Calculated properties

PBEsol + Landauer transport predicts that Zn at the Σ3 (112)[1-10] symmetric tilt grain boundary (coherent twin) in bcc Mo (substituting for Mo, 1.37 solute atoms per nm²) (remark: the same calculation in r2SCAN missed its lab check on pure metals' clean boundaries; may not be converged) has an additional specific resistance due to the solute of 0.062 fΩ m², a specific resistance of 0.710 fΩ m², a ⟨R⟩, average electron reflection probability of 46.8 % and an area-normalized Landauer conductance of 0.6595 ×10¹⁵ S/m².